Simulation summary

Task: estimate the HSE06 result for neutral antisite S on the Se sublattice (S_{Se}) (site 3 of 3) in monoclinic HgSSeZn in Cm, No. 8 (48-atom supercell).
Answer: theoretical widest gap near the Fermi level 0.708 eV and theoretical gap between filled and empty levels 0.708 eV

Task: estimate the HSE06 result for the (10-11) surface of rhombohedral lithium calcium antimonide (Li4CaSb2) in R-3m, No. 166 (7.9-Å-thick slab).
Answer: ionization potential 2.83 eV

Task: estimate the PBEsol result for monoclinic Mg3La2Pd2 intermetallic in C2/m, No. 12.
Answer: energy of formation -0.53 eV per atom

Q: What does BEEF-vdW give for a neutral Si-site vacancy (V_{Si}) (site 3 of 4) in monoclinic CGe5Si4 in Cm, No. 8 (supercell size: 30 atoms, reference: pure elements) (remark: doubtful: it includes the strain energy of another functional's geometry)?
A: The defect formation energy is 0.36 eV.

Task: estimate the rev-vdW-DF2 result for the (110) surface of Sc8RuCu2 in C2/m (13.4 Å film).
Answer: work function 3.30 eV

Task: estimate the r2SCAN result for orthorhombic Ta2Pd intermetallic in Fmmm, No. 69.
Answer: theoretical band gap 0.00 eV

Q: What does r2SCAN+rVV10 give for the (110) surface of tetragonal Ta8Co intermetallic in I4/mmm, No. 139 (6.8-Å-thick slab)?
A: The density of states within about 0.2 eV of the Fermi level is 1.115 states/eV per atom.

Task: estimate the rVV10 result for a sheet of triclinic scandium selenide (ScSe2) in P-1, No. 2 (1-layer).
Answer: theoretical band gap 1.51 eV

Q: What does HISS give for monoclinic hafnium manganese oxide (HfMnO4) in P2/c, No. 13 (remark: not the ground state)?
A: The net moment is 0.50 μB per atom.

Task: estimate the r2SCAN+SOC result for Cr7Ge in R-3m (close pair) (remark: doubtful: it includes the strain energy of another functional's geometry).
Answer: interaction energy of the pair (negative for attraction) 0.342 eV

Q: What does PBEsol give for a substitutional As impurity at the Ru site (As_{Ru}) in tetragonal Ru2Al3 intermetallic in I4/mmm, No. 139 (1 of 10 replaced)?
A: The density of states within about 0.4 eV of the Fermi level is 0.322 states/eV per atom.

Q: What does HSEsol give for a (001) film of NaS2Sb (approximately 11 Å thick)?
A: The electron affinity is 4.15 eV.

Task: estimate the PBEsol result for orthorhombic Cu2Lu2PbSe6Sr in Amm2, No. 38.
Answer: bulk modulus 56 GPa

Q: What does r2SCAN give for the (100) surface of B19 MoRh (8.8-Å-thick slab)?
A: The surface energy is 2.44 J/m².

Q: What does r2SCAN give for a neutral B interstitial in Pd2Au in I4/mmm (27-atom cell, Pd-rich) (remark: doubtful)?
A: The defect formation energy is -0.90 eV.

Task: estimate the MS-PBEl result for the (100) surface of orthorhombic titanium boride (Ti3B4) in Immm, No. 71 (4.5-Å-thick slab) (remark: doubtful: it includes the strain energy of another functional's geometry).
Answer: surface energy 3.54 J/m²